Relaxed structures from a DFT study of interstitial H at the Te core of the 30° Shockley partial in ZnTe (F-43m)

They can include metastable forms and reference structures, such as a clean host or a free molecule. Learned potentials proposed many of the starting structures, and made any amorphous part.

The host after the guest has left (288 Te and 288 Zn atoms), relaxed in r2SCAN:
576
Lattice="23.1802 -21.2111 1.0321 21.8721 21.2111 -1.1864 0 0 17.2967" pbc="T T T"
Te 11.879 10.121 -0.551
Zn 29.393 11.076 -0.537
Te 29.393 13.696 -0.507
Te 16.943 6.6 -0.376
Zn 26.93 7.532 -0.412
Te 19.416 10.134 -0.379
Te 26.911 10.164 -0.436
Zn 14.387 10.993 -0.444
Zn 21.912 11.025 -0.378
Te 14.412 13.662 -0.44
Te 21.923 13.672 -0.359
Zn 16.926 14.535 -0.367
Zn 24.423 14.573 -0.395
Zn 24.522 3.982 -0.259
Te 24.457 6.622 -0.346
Zn 19.436 7.482 -0.343
Te 24.463 17.215 -0.326
Zn 19.501 18.092 -0.273
Te 22.056 3.081 -0.231
Zn 22.238 0.44 -0.06
Zn 29.673 0.506 -0.063
Te 19.775 -0.451 -0.04
Te 27.244 -0.455 -0.046
Zn 14.79 0.402 -0.024
Te 24.941 -3.977 0.128
Zn 19.902 -3.094 0.111
Te 17.428 -3.98 0.168
Zn 27.433 -3.108 0.159
Te 15.009 -7.509 0.345
Te 30.056 -7.498 0.296
Te 32.579 -3.918 0.284
Zn 12.436 -3.105 0.293
Zn 32.563 -6.615 0.382
Zn 10.022 -6.635 0.573
Te 9.983 -4.03 0.6
Zn 35.117 -3.142 0.649
Te 40.16 -4.017 0.738
Zn 5.096 -3.077 0.782
Te 35.356 -0.451 0.939
Te 42.814 -0.46 0.893
Te 5.189 -0.428 0.888
Zn 40.357 0.454 0.949
Zn 2.74 0.455 1.015
Te 40.552 3.097 1.173
Zn 5.525 3.97 1.276
Zn 35.692 4.101 1.325
Te 35.68 6.709 1.396
Zn 33.168 0.734 1.544
Zn 8.104 7.472 1.512
Te 10.697 3.005 1.608
Te 33.182 3.292 1.595
Zn 30.656 7.591 1.604
Te 30.653 10.207 1.61
Te 13.159 6.581 1.693
Te 28.196 6.652 1.745
Te 15.651 10.124 1.729
Zn 25.657 11.047 1.733
Zn 28.156 14.589 1.67
Zn 13.189 3.91 1.758
Zn 28.229 4.023 1.824
Te 20.707 6.611 1.829
Zn 15.659 7.461 1.771
Zn 23.191 7.503 1.814
Te 23.167 10.146 1.783
Zn 18.154 11.004 1.779
Te 18.173 13.661 1.795
Te 25.661 13.684 1.757
Zn 20.679 14.55 1.809
Zn 23.238 18.107 1.849
Te 18.298 3.076 1.9
Te 25.787 3.087 1.913
Zn 20.777 3.963 1.916
Te 20.727 17.2 1.878
Zn 11.1 0.353 2.008
Te 23.508 -0.452 2.118
Te 30.971 -0.441 2.126
Zn 18.501 0.433 2.104
Zn 25.969 0.449 2.095
Te 16.045 -0.459 2.163
Te 26.16 -18.105 2.281
Zn 21.19 -17.21 2.306
Te 21.175 -3.976 2.283
Te 28.734 -3.973 2.348
Zn 16.16 -3.099 2.326
Zn 23.658 -3.098 2.273
Te 21.254 -14.565 2.387
Te 28.756 -14.578 2.413
Zn 23.763 -13.683 2.375
Te 23.778 -11.03 2.4
Zn 26.284 -10.161 2.425
Zn 18.786 -10.135 2.43
Te 18.753 -7.499 2.409
Te 26.271 -7.502 2.389
Zn 21.242 -6.62 2.366
Zn 28.776 -6.643 2.444
Te 13.699 -4.003 2.448
Zn 31.241 -3.121 2.396
Zn 16.311 -13.641 2.471
Te 31.3 -11.064 2.524
Te 16.291 -11.015 2.505
Zn 13.751 -6.626 2.514
Zn 33.808 -10.193 2.626
Te 33.821 -7.509 2.569
Zn 11.283 -10.141 2.667
Te 11.27 -7.525 2.709
Zn 36.34 -6.672 2.748
Te 36.389 -3.998 2.814
Zn 8.805 -3.102 2.814
Te 6.301 -3.993 2.922
Zn 38.927 -3.13 2.904
Te 8.845 -0.48 3.111
Te 39.087 -0.466 3.095
Zn 6.426 0.481 3.06
Zn 36.66 0.506 3.124
Zn 44.072 0.453 3.067
Te 1.477 -0.449 3.162
Zn 39.356 4.018 3.349
Te 6.777 3.107 3.449
Te 36.849 3.126 3.46
Zn 34.431 7.581 3.579
Zn 9.358 3.922 3.687
Te 9.353 6.592 3.696
Te 31.927 6.735 3.749
Zn 31.886 4.133 3.777
Zn 11.873 7.438 3.837
Te 11.88 10.122 3.776
Zn 29.392 11.076 3.786
Te 29.389 13.697 3.818
Zn 26.93 7.531 3.911
Te 19.412 10.132 3.946
Te 26.91 10.163 3.888
Zn 14.387 10.992 3.883
Zn 21.909 11.022 3.947
Te 14.412 13.661 3.885
Zn 24.42 14.569 3.93
Te 14.514 3.055 3.966
Te 29.491 3.124 3.992
Zn 17.001 3.945 4.041
Te 16.936 6.599 3.951
Te 24.457 6.621 3.978
Zn 19.43 7.48 3.983
Te 21.92 13.669 3.965
Zn 16.925 14.533 3.958
Te 24.455 17.21 3.996
Te 22.054 3.08 4.094
Zn 24.52 3.981 4.065
Zn 19.5 18.091 4.05
Te 12.347 -0.488 4.297
Te 19.771 -0.452 4.281
Te 27.243 -0.455 4.278
Zn 14.783 0.426 4.326
Zn 22.234 0.439 4.262
Zn 29.672 0.506 4.261
Zn 19.901 -3.095 4.434
Te 22.407 -18.109 4.458
Zn 24.931 -17.218 4.451
Te 25 -14.565 4.534
Te 22.503 -7.501 4.533
Zn 24.999 -6.631 4.541
Te 17.428 -3.981 4.491
Te 24.939 -3.978 4.452
Zn 27.431 -3.108 4.484
Te 17.523 -14.557 4.618
Zn 20.026 -13.67 4.558
Zn 27.521 -13.701 4.579
Te 20.028 -11.027 4.587
Te 27.54 -11.037 4.595
Zn 22.528 -10.149 4.561
Te 30.057 -7.504 4.625
Zn 17.491 -6.617 4.572
Te 32.579 -3.919 4.609
Zn 12.446 -3.099 4.618
Zn 30.055 -10.183 4.68
Zn 15.038 -10.134 4.677
Te 15.009 -7.509 4.667
Zn 32.562 -6.616 4.708
Te 12.543 -11.014 4.808
Zn 10.019 -6.644 4.892
Te 9.998 -4.033 4.949
Zn 35.117 -3.142 4.974
Te 40.159 -4.018 5.062
Zn 5.09 -3.091 5.109
Te 42.811 -0.461 5.216
Te 5.182 -0.444 5.217
Te 35.357 -0.451 5.263
Zn 2.736 0.455 5.337
Zn 40.355 0.454 5.273
Zn 10.044 0.292 5.432
Te 40.551 3.097 5.497
Zn 5.533 3.961 5.627
Zn 35.693 4.101 5.649
Te 35.68 6.709 5.72
Te 10.585 2.959 5.842
Zn 33.168 0.734 5.867
Te 33.182 3.291 5.919
Zn 8.114 7.444 5.867
Zn 30.656 7.59 5.927
Te 30.653 10.205 5.933
Te 13.127 6.519 6.016
Zn 28.143 14.576 5.999
Zn 13.13 3.816 6.079
Zn 28.228 4.022 6.148
Te 28.195 6.65 6.069
Zn 15.626 7.429 6.097
Zn 23.188 7.498 6.138
Te 15.638 10.101 6.053
Te 23.162 10.14 6.106
Zn 18.141 10.991 6.104
Zn 25.651 11.039 6.058
Te 18.167 13.65 6.119
Te 25.651 13.673 6.081
Zn 20.673 14.544 6.133
Te 18.294 3.072 6.225
Te 25.786 3.086 6.236
Zn 20.771 3.959 6.241
Te 20.703 6.606 6.152
Te 20.722 17.195 6.202
Zn 23.233 18.103 6.175
Te 23.506 -0.453 6.441
Te 30.971 -0.441 6.45
Zn 18.492 0.427 6.426
Zn 25.967 0.448 6.419
Te 16.039 -0.461 6.496
Te 26.163 -18.108 6.608
Zn 21.189 -17.21 6.631
Te 21.173 -3.976 6.607
Zn 16.149 -3.1 6.645
Zn 23.655 -3.099 6.597
Te 21.253 -14.565 6.711
Te 28.76 -14.587 6.747
Zn 23.763 -13.683 6.7
Te 23.777 -11.03 6.724
Te 18.75 -7.498 6.733
Te 26.271 -7.502 6.713
Zn 21.239 -6.62 6.69
Te 28.734 -3.973 6.672
Zn 31.24 -3.121 6.72
Zn 16.311 -13.641 6.794
Te 16.29 -11.015 6.828
Zn 26.284 -10.162 6.75
Zn 18.785 -10.135 6.754
Zn 13.75 -6.619 6.833
Zn 28.775 -6.643 6.769
Te 13.693 -4.002 6.783
Te 31.303 -11.083 6.859
Te 33.819 -7.512 6.894
Zn 33.805 -10.198 6.952
Zn 11.283 -10.144 6.987
Te 11.271 -7.53 7.028
Zn 36.338 -6.675 7.073
Te 36.388 -4 7.138
Zn 8.763 -3.072 7.127
Zn 38.926 -3.131 7.228
Te 6.282 -4.015 7.25
Te 39.086 -0.466 7.419
Zn 6.472 0.376 7.396
Zn 36.66 0.506 7.449
Zn 44.069 0.452 7.389
Te 1.473 -0.452 7.484
Te 8.864 -0.524 7.557
Zn 39.356 4.018 7.674
Te 6.76 3.043 7.787
Te 36.848 3.126 7.785
Zn 34.43 7.581 7.903
Zn 9.343 3.783 8.014
Te 9.362 6.503 8.035
Zn 31.886 4.133 8.1
Te 31.926 6.734 8.073
Te 11.875 10.104 8.097
Zn 29.389 11.068 8.111
Te 29.386 13.685 8.142
Zn 11.861 7.417 8.154
Zn 26.928 7.527 8.235
Te 26.906 10.157 8.212
Zn 14.38 10.983 8.204
Te 14.408 13.654 8.208
Te 14.487 3.009 8.288
Te 29.491 3.123 8.316
Te 16.926 6.584 8.271
Te 24.455 6.618 8.302
Zn 19.42 7.471 8.304
Te 19.406 10.124 8.269
Zn 21.903 11.016 8.27
Te 21.914 13.663 8.289
Zn 16.922 14.529 8.281
Zn 24.413 14.563 8.255
Te 24.445 17.203 8.321
Te 22.053 3.078 8.417
Zn 16.963 3.924 8.354
Zn 24.519 3.979 8.389
Zn 19.498 18.09 8.375
Te 12.312 -0.547 8.569
Te 19.771 -0.453 8.603
Te 27.243 -0.456 8.601
Zn 22.233 0.437 8.585
Zn 29.672 0.505 8.584
Zn 14.711 0.343 8.669
Te 22.406 -18.111 8.783
Zn 24.931 -17.221 8.778
Te 17.423 -3.981 8.814
Te 24.939 -3.978 8.775
Zn 19.896 -3.095 8.758
Zn 27.431 -3.109 8.807
Te 17.522 -14.557 8.942
Te 24.999 -14.567 8.859
Zn 20.025 -13.67 8.882
Zn 27.519 -13.702 8.905
Te 20.027 -11.028 8.91
Te 27.539 -11.038 8.919
Zn 22.526 -10.149 8.885
Te 22.502 -7.501 8.857
Te 30.056 -7.505 8.949
Zn 17.487 -6.616 8.896
Zn 24.998 -6.631 8.864
Te 32.578 -3.92 8.934
Zn 30.055 -10.184 9.005
Zn 15.036 -10.134 9.001
Te 15.005 -7.51 8.99
Zn 32.562 -6.617 9.032
Zn 12.458 -3.084 8.99
Te 12.541 -11.014 9.131
Zn 10.016 -6.653 9.213
Te 10.001 -4.058 9.244
Zn 35.117 -3.143 9.298
Te 40.157 -4.021 9.386
Zn 5.079 -3.1 9.438
Te 5.155 -0.457 9.548
Te 42.811 -0.462 9.541
Te 35.357 -0.452 9.587
Zn 40.355 0.453 9.598
Zn 2.722 0.452 9.664
Te 40.55 3.097 9.821
Zn 5.532 3.955 9.944
Zn 35.692 4.101 9.974
Te 35.678 6.709 10.045
Zn 33.168 0.733 10.192
Te 10.678 2.961 10.239
Te 33.182 3.291 10.243
Zn 8.119 7.429 10.174
Te 13.149 6.558 10.34
Zn 30.655 7.587 10.252
Te 30.651 10.201 10.258
Zn 28.142 14.57 10.32
Zn 13.168 3.879 10.401
Te 28.195 6.649 10.393
Zn 15.647 7.448 10.419
Te 15.645 10.114 10.377
Te 23.16 10.138 10.43
Zn 18.148 10.998 10.428
Zn 25.649 11.036 10.382
Te 18.168 13.655 10.443
Te 25.649 13.669 10.405
Te 18.288 3.071 10.54
Zn 28.228 4.021 10.472
Te 20.701 6.605 10.474
Zn 23.185 7.496 10.461
Zn 20.674 14.546 10.457
Te 20.721 17.196 10.527
Zn 23.231 18.104 10.5
Zn 10.96 0.272 10.621
Te 25.786 3.085 10.56
Zn 20.767 3.958 10.561
Zn 25.968 0.448 10.742
Te 16.06 -0.472 10.818
Te 23.508 -0.453 10.763
Te 30.97 -0.442 10.774
Zn 18.505 0.43 10.754
Te 26.16 -18.111 10.936
Te 21.173 -3.977 10.93
Zn 23.655 -3.099 10.921
Zn 21.189 -17.21 10.955
Te 21.252 -14.565 11.035
Zn 23.762 -13.683 11.024
Te 23.776 -11.031 11.048
Te 26.27 -7.502 11.037
Zn 21.238 -6.621 11.014
Te 28.733 -3.974 10.996
Zn 16.161 -3.106 10.981
Zn 31.239 -3.121 11.044
Te 28.76 -14.592 11.068
Zn 16.309 -13.641 11.118
Zn 26.283 -10.161 11.074
Zn 18.783 -10.135 11.078
Te 18.75 -7.499 11.056
Zn 28.775 -6.644 11.093
Te 13.71 -4.03 11.12
Te 31.305 -11.094 11.177
Te 16.288 -11.015 11.152
Te 33.819 -7.517 11.217
Zn 13.751 -6.644 11.169
Zn 33.805 -10.204 11.272
Zn 11.281 -10.15 11.313
Te 11.268 -7.538 11.353
Zn 36.338 -6.677 11.396
Zn 8.768 -3.099 11.398
Te 36.388 -4.001 11.462
Te 6.281 -4.023 11.571
Zn 38.926 -3.132 11.552
Te 39.087 -0.467 11.744
Zn 6.49 0.42 11.671
Zn 44.066 0.452 11.717
Te 1.467 -0.453 11.814
Zn 36.661 0.506 11.773
Te 8.84 -0.569 11.867
Zn 39.355 4.018 11.997
Te 6.787 3.065 12.104
Te 36.848 3.126 12.109
Zn 34.43 7.581 12.23
Zn 9.37 3.83 12.34
Zn 31.886 4.132 12.425
Te 9.367 6.532 12.362
Te 31.926 6.734 12.399
Te 11.878 10.115 12.423
Zn 29.39 11.07 12.435
Zn 11.871 7.43 12.479
Te 26.907 10.159 12.536
Zn 14.385 10.989 12.529
Te 14.41 13.659 12.532
Te 29.389 13.687 12.467
Te 14.513 3.043 12.615
Te 29.491 3.123 12.641
Te 16.937 6.595 12.596
Te 24.455 6.619 12.625
Zn 19.43 7.478 12.629
Zn 26.929 7.528 12.559
Te 19.412 10.13 12.594
Zn 21.908 11.021 12.594
Te 21.918 13.667 12.613
Zn 16.924 14.532 12.606
Zn 24.418 14.569 12.578
Te 24.453 17.209 12.644
Te 22.053 3.08 12.738
Zn 16.994 3.938 12.682
Zn 24.519 3.98 12.711
Zn 19.5 18.09 12.701
Te 12.347 -0.508 12.942
Te 19.783 -0.454 12.928
Te 27.243 -0.455 12.926
Zn 22.243 0.44 12.91
Zn 29.672 0.505 12.909
Zn 14.775 0.399 12.96
Te 22.405 -18.11 13.108
Zn 24.93 -17.221 13.102
Te 17.434 -3.987 13.145
Te 24.939 -3.977 13.099
Zn 19.905 -3.096 13.085
Zn 27.43 -3.107 13.131
Te 24.999 -14.566 13.183
Zn 20.024 -13.67 13.205
Zn 27.521 -13.703 13.225
Te 20.026 -11.027 13.234
Te 27.539 -11.039 13.242
Zn 22.525 -10.149 13.209
Te 22.502 -7.5 13.181
Zn 17.492 -6.622 13.223
Zn 24.998 -6.63 13.188
Te 17.521 -14.557 13.266
Zn 30.057 -10.19 13.323
Zn 15.038 -10.142 13.33
Te 15.011 -7.519 13.323
Te 30.057 -7.509 13.271
Te 32.578 -3.921 13.257
Zn 12.432 -3.115 13.267
Zn 32.562 -6.619 13.354
Te 12.54 -11.014 13.459
Zn 10.022 -6.654 13.538
Te 9.985 -4.055 13.557
Zn 35.117 -3.144 13.621
Te 40.159 -4.019 13.711
Zn 5.088 -3.087 13.753
Te 5.18 -0.442 13.846
Te 35.357 -0.452 13.911
Te 42.811 -0.462 13.869
Zn 40.355 0.453 13.923
Zn 2.74 0.452 13.983
Te 40.55 3.097 14.145
Zn 5.542 3.958 14.261
Zn 35.692 4.101 14.298
Te 35.679 6.709 14.37
Zn 33.168 0.733 14.517
Zn 8.117 7.44 14.503
Te 10.683 2.996 14.571
Te 33.182 3.291 14.568
Zn 30.656 7.59 14.577
Te 30.652 10.205 14.583
Zn 28.145 14.577 14.642
Zn 13.188 3.887 14.736
Te 13.155 6.566 14.666
Te 28.195 6.651 14.718
Zn 15.653 7.454 14.744
Te 15.649 10.12 14.701
Zn 25.653 11.04 14.705
Te 25.652 13.674 14.729
Zn 28.228 4.023 14.797
Te 20.707 6.61 14.8
Zn 23.191 7.5 14.785
Te 23.164 10.142 14.754
Zn 18.152 11.002 14.752
Te 18.172 13.659 14.768
Zn 20.679 14.55 14.782
Zn 23.24 18.107 14.823
Zn 10.854 0.327 14.926
Te 18.301 3.076 14.869
Te 25.786 3.087 14.884
Zn 20.778 3.963 14.886
Te 20.728 17.2 14.852
Te 16.068 -0.463 15.126
Te 23.509 -0.452 15.092
Te 30.971 -0.441 15.098
Zn 18.517 0.435 15.072
Zn 25.97 0.45 15.068
Zn 23.659 -3.098 15.247
Te 26.168 -18.108 15.257
Zn 21.187 -17.21 15.278
Zn 23.761 -13.682 15.346
Zn 21.242 -6.621 15.34
Te 21.177 -3.977 15.257
Te 28.733 -3.972 15.318
Zn 16.159 -3.102 15.297
Te 21.251 -14.565 15.358
Te 28.762 -14.588 15.391
Zn 16.311 -13.643 15.444
Te 23.776 -11.029 15.371
Zn 26.282 -10.16 15.395
Zn 18.786 -10.137 15.403
Te 18.753 -7.5 15.384
Te 26.27 -7.501 15.36
Zn 28.775 -6.642 15.412
Te 13.698 -4.009 15.424
Zn 31.24 -3.121 15.367
Te 31.305 -11.086 15.503
Te 16.291 -11.018 15.48
Te 33.82 -7.512 15.541
Zn 13.749 -6.631 15.487
Zn 33.805 -10.196 15.597
Zn 11.282 -10.142 15.64
Te 11.268 -7.528 15.684
Zn 36.339 -6.674 15.72
Zn 8.77 -3.091 15.721
Te 36.388 -3.999 15.786
Te 6.282 -4.014 15.893
Zn 38.926 -3.13 15.877
Zn 6.479 0.426 15.988
Zn 44.076 0.453 16.04
Te 39.086 -0.466 16.069
Te 1.481 -0.449 16.136
Zn 36.66 0.506 16.097
Te 8.822 -0.568 16.238
Zn 39.356 4.017 16.322
Te 6.788 3.07 16.429
Te 36.849 3.126 16.433
Zn 34.431 7.583 16.553
Zn 9.371 3.834 16.682
Zn 31.886 4.134 16.749
Te 9.367 6.538 16.689
Te 31.927 6.735 16.723
Zn 11.871 7.438 16.803
Te 14.522 3.049 16.944
Te 29.491 3.124 16.965
Zn 17.004 3.944 17.008
Te 12.365 -0.502 17.202
Te 22.406 -18.109 17.429
Zn 24.93 -17.218 17.419
Te 24.997 -14.564 17.504
Zn 20.026 -13.671 17.53
Zn 27.516 -13.696 17.544
Zn 22.528 -10.149 17.534
Te 22.505 -7.501 17.506
Zn 17.491 -6.617 17.546
Zn 25.001 -6.631 17.513
Te 17.523 -14.558 17.592
Te 20.029 -11.028 17.56
Te 27.538 -11.033 17.563
Zn 30.052 -10.175 17.641
Zn 15.038 -10.135 17.651
Te 12.542 -11.012 17.783
